[r²SCAN] barium zirconium ruthenium oxide Ba3ZrRuO7 [I4mm]: volume scaling exponent of the magnetic moment = 2.17, bulk modulus −V(∂P/∂V) = 123 GPa
[r²SCAN] La-Cu-Sn compound La2Cu2Sn [Cmmm]: avg. Im ε_inter for λ from 800 to 2500 nm = 36